formula, system, functional, remark, "binding energy relative to interstitial H 5.4 Å into amorphous HfO₂, bound positive, Fermi level at the amorphous In₂O₃ valence band edge [eV]", "E_B, positive when bound, relative to interstitial H 5.4 Å deep in amorphous HfO₂, E_F at the centre of the amorphous In₂O₃ gap [eV]", "H dissociation energy to interstitial H 5.4 Å into a-HfO₂, E_F at the CBM of a-In₂O₃ [eV]"
an O vacancy with added H near the interface of amorphous HfO2 on amorphous In2O3, 0.0 Å into the amorphous HfO2 from interface 1, r2SCAN, one site in one model; the defect moves or rebonds away from this site; a lower structure may be missing; the passivant doesn't stay bonded at the defect; its depth differs with its charge; not checked against measurements, 0.25, 0.25, 0.25